Simulation summary

At the DFT-r2SCAN level, Zn_Al in rhombohedral perovskite LaAlO3 (charge -1, atom: O with 1 Al at 1.83 Å, 1 Zn at 2.03 Å and 4 La at 2.44 to 2.90 Å, 2.0 Å from the defect) shows a QTAIM atomic charge of O in the ground state of -1.47 e and an O Bader charge variation ΔQ with respect to the perfect lattice of 0.09 e.

At the DFT-r2SCAN level, vacancy-mediated migration of Ag in OsAl intermetallic (Pm-3m) (replacing aluminum, with an aluminum-site vacancy as its partner) shows a QB(Ag, TS) from Bader charge analysis of -0.99 e, a magnetic moment of Ag at the transition state of 0.01 μ_B, a saddle-point relaxation volume of 6.8 Å³, a shortest Ag-Al interatomic distance at the saddle point of 2.37 Å and a shortest Ag-Os interatomic distance at the saddle point of 2.76 Å.

At the DD-PBE0 on HSE06 geometries level, the Si_Y-Ge_Y associate in cubic Y2O3 (Ia-3) (defect charge +1, S = 1/2, Y positions (6 × O, d_avg = 2.28 Å) and (6 × O, d_avg = 2.28 Å), ~C1 point symmetry) (remark: this charge is never the stable one) shows a total spin population on the Ge atoms of 0.50 electrons, a total spin population on the O atoms of 0.47 electrons, a total spin population on the Si atoms of 0.00 electrons and a total spin population on the Y atoms of 0.03 electrons.

According to ωB97M-V/SMD//B3LYP-D4, the aqueous oxidation of the Si-Ge bond of SiH2(OH)-GeH3 (a cluster model of SiGe) by H2O2 with HCl (3 further explicit waters, etchant at 1 mol/L, its parts already together, multistep oxidation) (remark: this method missed its lab check; ωB97M-V's barriers for Ge and SiGe are far above those from measured etch rates) has an activation free energy at 25 °C (largest rise from the reactants or any earlier minimum) of 85.7 kJ mol⁻¹ and a decadic logarithm of the Eyring–Polanyi rate per bond in s⁻¹ at 25 °C with the pre-formed etchant complex at 1 mol dm⁻³ of -2.2.

At the DFT-HSE06 level, Ru on Zr's site in monoclinic ZrO2 (P21/c) (charge 0, spin 1, about C1 symmetry, nucleus: Zr with 7 O at 2.06 to 2.30 Å, 3.34 Å from the atom with the most spin) (remark: hardly checked against measurements for such a metal; the isotropic part is numerically unsure by about 3 MHz; the isotropic part lacks core polarization) shows a ⁹¹Zr isotropic hyperfine coupling constant of -7.36 MHz.

At the LAK on r2SCAN geometries level, ZnTe (F-43m) with As on 1.56% of the Te sites (2.8×10²⁰ cm⁻³) (periodic array of neutral dopants, at the undoped r2SCAN+rVV10 lattice, no spin-orbit coupling) (remark: not checked against measurements) shows a free-hole count per dopant of 1.

According to G0W0@ωB97X-D3(BJ)//ωB97X-D3(BJ), gaseous Ni(PMe3) (name: (trimethylphosphine)nickel) (remark: not checked against measurements; a ground state's spin is unsure) has an EB of occupied level 7 (numbered from the HOMO, degenerate levels grouped) of 14.1 eV, an EB of occupied level 8 (numbered from the HOMO, degenerate levels grouped) of 14.8 eV, an EB of occupied level 9 (numbered from the HOMO, degenerate levels grouped) of 15.3 eV, an EB of occupied level 10 (numbered from the HOMO, degenerate levels grouped) of 17.7 eV, an EB of occupied level 11 (numbered from the HOMO, degenerate levels grouped) of 22.4 eV and an EB of occupied level 12 (numbered from the HOMO, degenerate levels grouped) of 24.2 eV.

According to r2SCAN+rVV10//rev-vdW-DF2, NH2NH adsorbate on Ru(0001) predosed with 1.3 hfac per square nanometre (1.59 nm² cell, hfac: hexafluoroacetylacetonate) (remark: the same calculation in rev-vdW-DF2 missed its lab check on clean surfaces; the clean surface's cell may differ in width) has a change in adsorbate binding energy from the clean surface (positive = weakened, negative = strengthened) of -0.41 eV.